First-principles data

When an orthorhombic (Pca2_1) Hf$_{0.5}$Zr$_{0.5}$O$_{2}$(001) ferroelectric capacitor with Mo(110) electrodes at zero bias (8 cation planes thick, ordered alloy, bcc Mo strained to fit the film, abrupt single-domain model, polarization counted from cubic fluorite, with La in place of all the outermost cations and 1/2 O removed for each outermost cation at its top interface, at the top electrode) is calculated with LDA on r2SCAN+rVV10 geometries (remark: the same calculation in r2SCAN+rVV10 missed its lab check; includes any change in the interface's bonding), the change in the electron barrier on polarization switching (pointing away from the electrode minus toward it) is 0.69 eV.